First-principles data

r2SCAN+rVV10 with HSE06 band edges run on alpha-Bi2Te3, point defect Mn_Bi (remark: spin-orbit coupling matters here, and is left out; less sure for a partly filled d or f shell; this method missed its lab check) finished: transition level above valence band (0/-1) = 0.07 eV, transition level below conduction band (0/-1) = 0.78 eV
HSE run on 2H-MoSe2, point defect Sc_Mo (remark: less sure for a partly filled d or f shell; not checked against measurements) finished: transition level above valence band (0/-1) = 0.28 eV, transition level below conduction band (0/-1) = 1.13 eV, transition level above valence band (-1/-2) = 0.81 eV, transition level below conduction band (-1/-2) = 0.61 eV
HSE run on monoclinic Al7BN8 in Cm, point defect Pb_Al, ordered alloy, Wyckoff position 4b, coordinated by 4 N at an average distance of 1.90 Å (remark: spin-orbit coupling matters here, and is left out; the host's gap may be too narrow; this method missed its lab check) finished: transition level above valence band (+1/0) = 3.19 eV, transition level below conduction band (+1/0) = 1.86 eV, transition level above valence band (0/-1) = 3.43 eV, transition level below conduction band (0/-1) = 1.61 eV
HSE run on Si_Sn defect in a free-standing SnO monolayer (remark: an unsure charge correction; such values missed their lab check) finished: transition level above valence band (+2/+1) = 1.66 eV, transition level below conduction band (+2/+1) = 2.33 eV, transition level relative to the vacuum level (+2/+1) = -4.44 eV
DD-RSH-CAM run on cubic gallium aluminum phosphide Ga3AlP4 in P-43m, point defect Ag_i, ordered phase of the alloy (remark: a lower state may be missing; less sure for a partly filled d or f shell; this method missed its lab check) finished: transition level above valence band (+1/-1) = 2.04 eV, transition level below conduction band (+1/-1) = 0.33 eV
PBEsol on r2SCAN geometries run on single Cr atom inserted into an amorphous SiCN:H network with 39 at.% H, ensemble mean over amorphous models, lowest-energy site in each (remark: not checked against measurements; the glass is a bond-switching model; inside a band) finished: transition level above valence band (+3/+2) = -0.72 eV
HSE run on wurtzite BeO, point defect C_i (remark: a lower state may be missing; the host's gap may be too narrow; this method missed its lab check) finished: transition level above valence band (+4/+2) = 1.88 eV, transition level below conduction band (+4/+2) = 7.68 eV, transition level above valence band (+2/+1) = 3.41 eV, transition level below conduction band (+2/+1) = 6.16 eV, transition level above valence band (-1/-2) = 6.50 eV, transition level below conduction band (-1/-2) = 3.07 eV
DD-PBE0 on r2SCAN geometries run on interstitially incorporated Rh in amorphous Si4O5N2, ensemble mean over amorphous models, lowest-energy site in each (remark: not checked against measurements; a learned potential made the glass) finished: transition level above valence band (+1/0) = 3.13 eV, transition level above valence band (0/-1) = 4.82 eV
DD-RSH-CAM run on ZrO2 in Pca21, Re on Zr's site (remark: spin-orbit coupling matters here, and is left out; less sure for a partly filled d or f shell) finished: transition level above valence band (-1/-4) = 5.42 eV, transition level below conduction band (-1/-4) = 1.06 eV
HSE run on monoclinic gallium aluminum nitride GaAl7N8 in Cm, point defect Ir_Al, ordered alloy, Wyckoff position 4b, coordinated by 4 N at an average distance of 1.89 Å (remark: spin-orbit coupling matters here, and is left out; less sure for a partly filled d or f shell; the host's gap may be too narrow) finished: transition level above valence band (+2/+1) = 1.49 eV, transition level below conduction band (+2/+1) = 3.74 eV, transition level above valence band (+1/0) = 2.19 eV, transition level below conduction band (+1/0) = 3.04 eV, transition level above valence band (0/-1) = 3.17 eV, transition level below conduction band (0/-1) = 2.06 eV
HSE run on monoclinic HfO2 in P21/c, Al_Hf–Al_Hf pair, most stable configuration of each charge state (remark: its two charges lie on unlike sites or axes; not checked against measurements) finished: transition level above valence band (0/-2) = 1.78 eV, pressure coefficient of the transition level's height above the valence band (0/-2) = 8 meV/GPa, pressure coefficient of the transition level's depth below the conduction band (0/-2) = -7 meV/GPa
DD-RSH-CAM + a hydrogenic model with r2SCAN's band mass run on monoclinic As2Se3 in C2/m, point defect Ca_As, at the 4i position with 6 Se nearest neighbours at 2.68 Å on average (remark: this method missed its lab check) finished: transition level above valence band (0/-1) = 0.00 eV, transition level below conduction band (0/-1) = 0.94 eV
r2SCAN+rVV10 run on Os on Pd's site in free-standing monolayer PdSe2 (pentagonal) (remark: such values missed their lab check) finished: transition level above valence band (+1/0) = -0.26 eV, transition level below conduction band (+1/0) = 1.87 eV, transition level relative to the vacuum level (+1/0) = -5.87 eV, transition level above valence band (0/-1) = 1.25 eV, transition level below conduction band (0/-1) = 0.36 eV, transition level relative to the vacuum level (0/-1) = -4.37 eV
DD-r2SCAN run on cubic magnesium oxide MgO in Fm-3m, point defect Tc_Mg, spin magnetic moments of 3 and 2 μB in charge states +2 and +1, respectively finished: transition level above valence band (+2/+1) = 4.00 eV, transition level below conduction band (+2/+1) = 4.63 eV
DD-r2SCAN run on CuAu-I ordered GaInAs2, point defect Sb_Ga, spin magnetic moments of 0 and 1 μB in charge states +2 and +1, respectively finished: transition level above valence band (+2/+1) = 0.46 eV, transition level below conduction band (+2/+1) = 0.20 eV
r2SCAN with HSE06 band edges run on cubic gallium aluminum phosphide GaAl3P4 in P-43m, point defect Ni_Ga, ordered phase of the alloy (remark: less sure for a partly filled d or f shell; this method missed its lab check) finished: transition level above valence band (0/-1) = 1.07 eV, transition level below conduction band (0/-1) = 1.24 eV
r²SCAN run on α-quartz SiO2, H_i–Sn_Si pair, spin magnetic moments of 0 and 1 μB in charge states +1 and 0, respectively (remark: this method missed its lab check) finished: transition level above valence band (+1/0) = 3.32 eV, transition level below conduction band (+1/0) = 3.28 eV
DD-r2SCAN run on c-Si, C_Si–Bi_Si pair, spin magnetic moments of 0 and 1 μB in charge states +1 and 0, respectively finished: transition level above valence band (+1/0) = 0.68 eV, transition level below conduction band (+1/0) = 0.47 eV
G0W0@r2SCAN + r2SCAN relaxation energies run on Al2MgO4 spinel, point defect Au_i (remark: a lower state may be missing; spin-orbit coupling matters here, and is left out; less sure for a partly filled d or f shell; a charge may not be stable; an unsure finite-size correction; the carriers may be the host's own; the host's gap may be too narrow; not converged with the cell's size; not checked against measurements) finished: transition level above valence band (+5/+4) = 0.51 eV
r2SCAN+rVV10 on r2SCAN geometries run on single Ti atom inserted into an amorphous SiCN:H network with 21 at.% H, ensemble mean over amorphous models, lowest-energy site in each (remark: not checked against measurements; the glass is a bond-switching model; the guest binds to a flaw of the glass in some cells; inside a band) finished: transition level above valence band (+4/+2) = -0.65 eV
r2SCAN+rVV10 with HSE06 band edges run on BiSbTe3 in P2/m, interstitial F, an ordered alloy (remark: an unsure finite-size correction; a lower state may be missing; spin-orbit coupling matters here, and is left out; a charge may not be stable; this method missed its lab check) finished: transition level above valence band (+1/-1) = 0.01 eV, transition level below conduction band (+1/-1) = 0.59 eV
HSE run on O interstitial in amorphous In-Zn-O (In:Zn = 1:5), site adopting a peroxide structure at charge 0, where one O sits 2.16 and 2.21 Å from two In and the other 1.97 and 2.00 Å from two Zn (remark: a learned potential made the glass; not checked against measurements, and a related check on crystals missed; one site in one model; includes a lasting rearrangement of the glass) finished: transition level above valence band (0/-2) = 1.07 eV
DD-RSH-CAM run on hafnium zirconium oxide HfZrO4 in Cmmm, point defect Co_i (remark: a lower state may be missing; less sure for a partly filled d or f shell; this method missed its lab check) finished: transition level above valence band (+3/+2) = 2.02 eV, transition level below conduction band (+3/+2) = 4.50 eV, transition level above valence band (+2/+1) = 5.03 eV, transition level below conduction band (+2/+1) = 1.49 eV, transition level above valence band (+1/-1) = 6.09 eV, transition level below conduction band (+1/-1) = 0.43 eV
r2SCAN with HSE06 band edges run on cubic indium aluminum phosphide InAl3P4 in P-43m, point defect Pt_In, ordered phase of the alloy (remark: spin-orbit coupling matters here, and is left out; less sure for a partly filled d or f shell; a charge may not be stable; the host's gap may be too narrow) finished: transition level above valence band (+2/+1) = 0.20 eV, transition level below conduction band (+2/+1) = 2.20 eV
HSE run on hexagonal GaN, Ge_Ga–Fe_Ga pair, most stable configuration of each charge state (remark: its two charges lie on unlike sites or axes; not checked against measurements) finished: transition level above valence band (+1/0) = 2.20 eV, pressure coefficient of the transition level's height above the valence band (+1/0) = 9 meV/GPa, pressure coefficient of the transition level's depth below the conduction band (+1/0) = 29 meV/GPa
HSE run on Al8SbAs7 in F-43m, Re on Al's site, an ordered alloy, on the 16e site with 3 As + 1 Sb neighbours at a mean 2.49 Å (remark: spin-orbit coupling matters here, and is left out; less sure for a partly filled d or f shell; a charge may not be stable) finished: transition level above valence band (+2/+1) = 0.12 eV, transition level below conduction band (+2/+1) = 1.55 eV
DD-RSH-CAM run on cubic magnesium cadmium telluride Mg3CdTe4 in P-43m, point defect O_Te, ordered phase of the alloy (remark: spin-orbit coupling matters here, and is left out; a charge may not be stable) finished: transition level above valence band (+1/0) = 0.11 eV, transition level below conduction band (+1/0) = 3.24 eV, transition level above valence band (0/-1) = 2.94 eV, transition level below conduction band (0/-1) = 0.42 eV, transition level above valence band (-1/-2) = 2.99 eV, transition level below conduction band (-1/-2) = 0.37 eV
DD-RSH-CAM run on orthorhombic magnesium zinc oxide MgZnO2 in Pmc21, point defect H_i, ordered phase of the alloy (remark: a lower state may be missing; the host's gap may be too wide; this method missed its lab check) finished: transition level above valence band (+1/-1) = 5.28 eV, transition level below conduction band (+1/-1) = 0.45 eV
DD-r2SCAN run on corundum (Al2O3), H_i–F_O pair, spin magnetic moments of 1 and 0 μB in charge states +1 and 0, respectively (remark: one charge is never the lowest (negative U)) finished: transition level above valence band (+1/0) = 5.11 eV, transition level below conduction band (+1/0) = 5.04 eV
HSE run on beta-Si3N4 in P63/m, B_Si–Al_Si pair, most stable configuration of each charge state (remark: the pair may not be bound; not checked against measurements) finished: transition level above valence band (-1/-2) = 1.74 eV, pressure coefficient of the transition level's height above the valence band (-1/-2) = 1 meV/GPa, pressure coefficient of the transition level's depth below the conduction band (-1/-2) = 13 meV/GPa
r2SCAN+rVV10 on r2SCAN geometries run on an extra Rh atom in amorphous SiOₓ with x = 1.5, mean over cells' lowest sites (remark: not checked against measurements; the glass is a bond-switching model) finished: transition level above valence band (+1/0) = 1.19 eV, transition level above valence band (0/-1) = 1.64 eV
DD-RSH-CAM run on tetragonal TiPbO3 in P4mm, point defect Ba_Ti finished: transition level above valence band (0/-2) = 0.87 eV, transition level below conduction band (0/-2) = 2.99 eV